LAK predicts that H_i in a-HfO2/a-SiO2 between (001)-oriented TiN electrodes with an O excess of 1.7 nm⁻² (8.5 Å from the electrode's outer plane at interface 1 (with the amorphous HfO2) and 3.7 Å from the boundary between the oxides, in the amorphous HfO2, 8.6×10¹³ per cm²) (remark: one site in one model) has a number of Bader electrons that the electrode gains from the defect of -0.42 and a Bader charge of the H atom of -0.60 e. LDA gives zinc blende Al0.75Sc0.25N co-doped with 8.33% Ca and 8.33% Hf on the cation sites (cell and ions relaxed to zero stress, single Al28Sc12Hf4Ca4N48 SQS cell) (remark: the same calculation in HSE06 missed its lab check) a calculated band gap (counting any defect levels) of 1.9 eV. rev-vdW-DF2//r2SCAN+rVV10 predicts that the etch step (*Ge)2(*GeI)GeI + H2O(g) + H2O(g) → (*Ge)2(*GeI)Ge(OH) + HI(g) + H2O(g) (H2O replacing I, with a second H2O as the proton's relay) on Ge(100)-(2×1), with one I on each dimer atom (1.28 nm² cell) (remark: r2SCAN+rVV10 missed its lab check on barriers; the saddle covers only part of the step) has an activation barrier (from the adsorbed state) of 0.79 eV, a transition-state energy (relative to the separated reactants) of 0.35 eV, a reverse barrier (from an intermediate) of 0.67 eV and an overall barrier (largest rise from any state to a later one, desorption included) of 1.13 eV. DD-PBE0 on HSE06 geometries predicts that a Rh(i) center in wurtzite gallium nitride (charge 0, spin 1/2, about C1 symmetry, nucleus: Rh with 3 N at 1.92 to 2.29 Å and 5 Ga at 2.21 to 2.62 Å, part of the defect and with the most spin) (remark: transition-metal guests' couplings missed their lab check; the orbital term is left out, and may be large) has an isotropic ¹⁰³Rh hyperfine coupling a of 36.5 MHz and an axial ¹⁰³Rh hyperfine coupling b (A∥ = a + 2b) of 19.3 MHz. HSE06 on r2SCAN geometries gives an In atom (bonded to 5 O; 3.00 Å from the defect) at an O vacancy holding one H (charge -1; as H on metal; the missing O was bonded to 3 In; nearest metals In at 1.8 Å, In at 2.2 Å, In at 2.2 Å, In at 2.9 Å and In at 3.6 Å) in amorphous In-Ga-Zn oxide (In:Ga:Zn = 10:1:1) (remark: such values missed their lab check, which had only other elements; a learned potential made the glass; it may ionize in a larger cell; metals trap two of the electrons, and in HSE06 such forms are almost never as stable as charge +1) a quadrupole coupling C_Q of ¹¹⁵In of -98 MHz. PW6B95-D3(BJ)//ωB97X-D3(BJ) gives the homogeneous gas reaction in which NbCl5 and GeH4 swap ligands to yield NbHCl4 and GeH3Cl (remark: not checked against measurements) an activation enthalpy at 298 K (from separated reactants, singlet path) of 80.1 kJ/mol. r²SCAN predicts that a Mn(Hf) center in HfSiO4 (hafnium silicate) (I4_1/amd, tetragonal) (overall spin moment 5 μB when the defect charge is +2, 4 μB when it is +1) (remark: the spin is unsure; one vibration describes it poorly; one charge would lose its carrier to a band; such values missed their lab check) has an effective phonon energy (charge +2, along the +2/+1 configuration coordinate) of 20 meV, a Huang Rhys factor (charge +1, from the geometry of charge +2) of 32, an effective phonon energy (charge +1, along the +2/+1 configuration coordinate) of 31 meV and an emission width at 0 K (electron capture at charge +2) of 0.51 eV. transition-state theory on rev-vdW-DF2//r2SCAN+rVV10 predicts that the reaction AlMe3 → AlMe2* + Me* (dissociative adsorption) on clean (111) surface of Ag (A = 1.15 nm² per surface cell) (remark: r2SCAN+rVV10 missed its lab check on barriers) has a log10 of the rate constant of crossing the barrier in s⁻¹ (from the adsorbed state, 300 °C) of 7.2 and a log10 of the rate constant of crossing the barrier in s⁻¹ (from the adsorbed state, 400 °C) of 8.1. r2SCAN with semicore states gives a Zn atom (bonded to 5 O at 2.01 to 2.40 Å) in amorphous multicomponent oxide with In, Ga and Zn cations in a mole ratio of 2:1:2 (pristine structure from quench run 5) (remark: such values missed their lab check; a learned potential made the glass) a quadrupole coupling C_Q of ⁶⁷Zn of 18.0 MHz. HSE06 gives the (P(Ge)–P(Si)) defect complex in zinc-blende Si0.5Ge0.5 (chemically ordered alloy, defect charge +1, spin state S = 1/2, approximate point group C3v) a net spin on all the Ge atoms of 0.20 electrons, a net spin on all the P atoms of 0.60 electrons and a net spin on all the Si atoms of 0.20 electrons. rev-vdW-DF2 gives IrCl(CO)3 on Al/Ir-terminated IrAl(110) with 3.9 preadsorbed Al atoms/nm² (in-plane cell area 1.02 nm²) (remark: an adsorbed state may be short-lived; it may split as it lands) a shortest bond from adsorbate Ir to surface Al of 2.65 Å, a shortest bond from adsorbate Cl to surface Al of 2.48 Å, a longest Ir-C bond length within the adsorbate of 1.96 Å, a longest C-O bond length within the adsorbate of 1.16 Å and a Ir-Cl bond length within the adsorbate of 2.52 Å. r²SCAN predicts that an O atom (bonded to 2 In, 1 Ga and 1 Zn; 3.15 Å from the defect) at an O vacancy (charge +2; the missing O was bonded to 1 In, 1 Ga and 2 Zn; nearest metals Zn at 2.2 Å, Ga at 2.3 Å, Zn at 2.4 Å, In at 2.6 Å and Zn at 3.4 Å) in amorphous multicomponent oxide with In, Ga and Zn cations in a mole ratio of 2:1:3 (remark: such values missed their lab check; a learned potential made the glass) has a quadrupole coupling C_Q of ¹⁷O of 2.70 MHz and a field-gradient asymmetry η of 0.51. r2SCAN+rVV10 gives barium and niobium co-doped ZrO2, monoclinic P21/c polymorph, 6.25% and 12.5% of cation sites respectively (cell and ions relaxed to zero stress, single Zr26Nb4Ba2O64 SQS cell) (remark: not checked against measurements) an energy relative to the polar Pca21 phase of -39.9 meV per formula unit. DD-PBE0 on HSE06 geometries gives N on O's site next to W on Hf's site in HfZrO4 (Pc) (polar orthorhombic phase, Hf and Zr in alternate (001) planes, charge -1, spin 1, on the O site with 2 Hf and 2 Zr at a mean 2.19 Å, about C1 symmetry, nucleus: Hf with 7 O at 2.05 to 2.27 Å, 3.53 Å from the atom with the most spin) a net spin on the atom (in its Voronoi cell) of 0.004 electrons. HSE06 gives the (Zr(Si)–O(i)) defect complex in α-quartz silica (charge +1, spin 1/2, about C1 symmetry, nucleus: O with 1 Si at 1.61 Å and 1 Zr at 1.92 Å, 2.63 Å from the atom with the most spin) a net p spin on the atom (in its PAW sphere) of 0.017 electrons. harmonic transition-state theory on r2SCAN+rVV10//rev-vdW-DF2 gives the reaction Cu(Me-amd)* → Cu(CH3NC(CH3)NCH2)* + H* on Al-terminated θ-CuAl2(001) precovered with 2.2 Me-amd per nm² (1.83 nm² cell, Me-amd: N,N'-dimethylacetamidinate) (remark: the same calculation in rev-vdW-DF2 missed its lab check on clean surfaces' barriers; the layer has a lower arrangement that the search missed; the surface itself rearranges; the layer rearranges into a higher form than its reference, and a lower one may exist; any barrier to entering the layer is left out; may be too fast, as any rise to the separated fragments isn't counted) a log10 of the reaction probability per collision from the gas (300 °C, if the layer doesn't block it) of 0.0. r²SCAN gives zb-ZnO:Mn with Mn on 16.7% of cation sites (cell and ions relaxed to zero stress, single Zn40Mn8O48 SQS cell) (remark: not checked against measurements; an electronic state is unsure) a lattice constant a of 4.582 Å. r2SCAN ΔSCF on r2SCAN+rVV10 geometries gives a Si atom (in C4H12NSi; bonded to N and 2 C, and to 2 Ta of the surface) of reacted SiMe2(NMe2)2 (split into C4H12NSi (on Ta) and C2H6N (on Ta)) on bare θ-TaN(0001), ending in Ta (coverage 1.12 per nm²) (remark: not checked against measurements; the surface is metastable, as it has a lower form; other products may be lower) a core-level Si 2p3/2 binding-energy shift (relative to Si bonded to 2 N and 2 C in gaseous SiMe2(NMe2)2, after adding the adsorbate-free surface's work function) of -0.60 eV, an initial-state part of the Si 2p3/2 shift (relative to Si bonded to 2 N and 2 C in gaseous SiMe2(NMe2)2, after adding the adsorbate-free surface's work function) of 2.14 eV and a final-state (screening) part of the Si 2p3/2 shift (relative to Si bonded to 2 N and 2 C in gaseous SiMe2(NMe2)2, after adding the adsorbate-free surface's work function) of -2.74 eV. DLPNO-CCSD(T)/CBS//B3LYP-D4 plus ωB97M-V/SMD solvation gives the aqueous cleavage of the Si-Sb bond of SiF3-SbH2 (a cluster model of antimony-doped silicon) by water (neat H₂O, associative path, 3 added explicit H₂O) (remark: this method missed its lab check) a Gibbs energy barrier at 25 °C (largest rise from the reactants or any minimum reached first) of 62.9 kJ/mol and a log10 of the Eyring rate per bond in s⁻¹ (25 °C, in pure water) of 1.8. r2SCAN+rVV10 predicts that wurtzite AlN with P on 8.33% of the anion sites (stress-free, Al48P4N44 cell, uniform polarization reversal through the layered hexagonal structure) (remark: not checked against measurements) has a switching barrier of 357.1 meV per formula unit, an energy of the reversed state relative to the start, with the dopants left in place of 0.0 meV per formula unit and a spontaneous polarization (half the charge switched along c) of 127.1 μC/cm². harmonic transition-state theory on optB88-vdW//rev-vdW-DF2 predicts that the reaction CHOH* → COH* + H* on Al/Ru-terminated RuAl(110) (remark: the same calculation in rev-vdW-DF2 missed its lab check on barriers; the saddle is mainly another motion than the bond's breaking) has a log10 of the forward rate constant in s⁻¹ (200 °C) of 9.7, a log10 of the forward rate constant in s⁻¹ (300 °C) of 10.4, a log10 of the forward rate constant in s⁻¹ (400 °C) of 10.8 and a log10 of the backward rate constant in s⁻¹ (300 °C, per site at unit coverages) of 3.7. binary-encounter-Bethe (BEB) theory on G0W0 levels//ωB97X-D3(BJ) predicts that gaseous BF2(OH) (name: difluoro(hydroxy)borane) (remark: not checked against measurements) has an electron energy at the peak of the ionization cross section of 110 eV. r²SCAN gives a suspended (110)-oriented film, 1.78 nm in thickness, of ZrN (zirconium nitride) (Fm-3m, cubic) (11 atomic layers thick, [1-10] transport at 300 K, states projected onto atom-centered spheres) (remark: magnetic here, unlike the bulk, perhaps spuriously) a share of the ballistic conductance (layer 1 from the top, Zr/N) of 12.0 %, a share of the ballistic conductance (layer 2 from the top, Zr/N) of 6.4 %, a share of the ballistic conductance (layer 3 from the top, Zr/N) of 8.5 %, a share of the ballistic conductance (layer 4 from the top, Zr/N) of 9.6 %, a share of the ballistic conductance (layer 5 from the top, Zr/N) of 9.4 % and a share of the ballistic conductance (layer 6 from the top, Zr/N) of 8.3 %. ωB97X-D3(BJ) predicts that the transition state of the gas-phase protolysis Ta((CH3)3CN)(N(CH3)2)3 + N2H4 → Ta((CH3)3CN)(N(CH3)2)2(NH2NH) + HN(CH3)2 (S = 0 pathway) has a H-N distance (forming bond) of 1.40 Å and a H-N Mayer bond order (forming bond) of 0.35. HSE06 ΔSCF on r2SCAN+rVV10 geometries gives a surface N atom (bonded to 2 H and Hf, and to N of the adsorbate; 1.1 Å above the adsorbate-free surface's top heavy atom) beside reacted NF3 (split into F2N (on N) and F (on Hf)) on aminated m-HfO2(001) (3.8 μ-NH2 nm⁻², 3.8 μ-OH nm⁻²) (adsorbed at an areal density of 0.95/nm²) (remark: its lab check passed, but had no case like this; the surface is metastable, as it has a lower form; other products may be lower) a core-level N 1s binding energy (from the vacuum level of the adsorbate-free surface, calibrated to one measured line) of 406.25 eV. DD-PBE0 on HSE06 geometries gives the (Ca(Al)–Y(Al)) defect complex in w-aluminum nitride (charge +1, spin 1, about Cs symmetry, nucleus: N with 4 Al at 1.86 to 1.90 Å, 2.79 Å from the atom with the most spin, mean of 2 alike) (remark: the sign means little, as η is near 1) a quadrupole coupling eQVzz/h of ¹⁴N of 0.14 MHz. HSE06 ΔSCF on r2SCAN geometries predicts that Cl on O's site next to Cl on O's site in Cu2O (Pn-3m) (charge -2, atom: Cl with 4 Cu at 2.17 to 2.54 Å and 1 O at 2.77 Å, part of the defect) (remark: such values missed their lab check, which had only other elements) has a core-level Cl 2p binding-energy shift (relative to Cl on O's site at charge +1) of -4.48 eV. optB88-vdW//rev-vdW-DF2 gives the reaction SiH3N(CH3)2* → N(CH3)2* + SiH3* on Si-terminated IrSi(011) (axes b < a < c) precovered with 7.6 Cl per nm² (in-plane cell area 1.57 nm²) (remark: the same calculation in rev-vdW-DF2 missed its lab check on clean surfaces' barriers; the layer rearranges into a higher form than its reference, and a lower one may exist) an energy of the transition state relative to the gas-phase reactant of 1.52 eV. ωB97M-V//ωB97X-D3(BJ) predicts that dissociative electron ionisation of isolated LaCl2(NiPr2) (products: LaCl2, rearranged NiPr2⁺, 2 e⁻) (remark: not checked against measurements) has a thermochemical threshold energy at 0 K of 8.48 eV. r²SCAN predicts that the (Au(Si)–Li(i)) defect complex in c-silicon (ground-state configuration in each charge state) (remark: the spin is unsure) has a transition level above valence band (+1/0) of 0.11 eV, a pressure coefficient of the transition level's height above the valence band (+1/0) of -5 meV/GPa and a pressure coefficient of the transition level's depth below the conduction band (+1/0) of -13 meV/GPa. RPBE//rev-vdW-DF2 predicts that the reaction CHCHCHCHCH* → CHCHCH* + C2H2* on Co/Si-terminated CoSi2(110) has an activation barrier from the adsorbed reactant of 0.97 eV. PBEsol predicts that the band of the bend of CH bonded to two C (the 3rd highest in wavenumber of 3 such; one mode per cell) at the reacting site after the step aniline → NHPh* + H* (aniline dissociates at a bond to H) on bare Co(0001) (0.8 nm² cell) (remark: not checked against measurements; the product may have lower forms) has an infrared intensity (per cell, field normal to the surface) of 2.1 km/mol.